Computed values

formula & space group & system & theory & remark & result \\
\hline
Mg2 S1 Se1 & Fmm2 & - & LDA & - & average volume per atom 29.6 Å^3/atom \\
Cd4 S1 Se1 Te2 & Cm & - & HSE & - & ρ 5.445 g cm⁻³; average nearest-neighbour interatomic distance 2.660 Å; lattice parameter a 16.44 Å; b lattice parameter 4.454 Å; c lattice constant 7.691 Å; angle between the a and c axes of the conventional cell 117.9 ° \\
Co8 Ge1 Mn4 Si3 & Pm-3m & - & GGA-PBEsol & - & net magnetization 1.25 μ_B/atom \\
Al2 S2 Se1 & C2/m & 2D sheet, 4 layers & PET-MAD-S 1.6+D3(BJ) (machine-learned potential) & - & energy of cleavage 0.28 J m⁻² \\
Ga1 In1 N3 Y1 & P2$_1$ & - & PET-OMat-S+D3(BJ) (machine-learned potential) & without LO-TO splitting & highest Γ-point phonon frequency 626 1/cm \\
Al5 Rh1 Y1 & P4/mmm & - & GGA-PBEsol & - & formation energy -0.63 eV per atom \\
fluorite-type PtSn$_2$(110) & - & 4.6 Å film & HSE & doubtful: it includes the strain energy of another functional's geometry & surface energy σ 0.78 J m⁻² \\
K1 Lu1 O2 & R-3m & neutral O monovacancy, 28-atom cell, from the pure elements & HSE & doubtful: it includes the strain energy of another functional's geometry & energy of formation 6.80 eV \\